Simulation summary

BaMg2AsBi (space group Cm) (Cm order with 61% unlike pairs) was studied in PBEsol (remark: doubtful), where its CBM effective mass equals 0.34 mₑ.

Within r2SCAN, Pb3Cd2S5 (space group R-3m) (remark: doubtful) is found to have a CBM effective mass of 0.24 mₑ.

BePb3S4 (space group I-42m) was studied in PBEsol (remark: doubtful: the gap is so narrow that the bands may be inverted), where its CBM effective mass equals 0.91 mₑ.

Within PBEsol, H4PbPCl3 (space group R3) is found to have a CBM effective mass of 0.34 mₑ.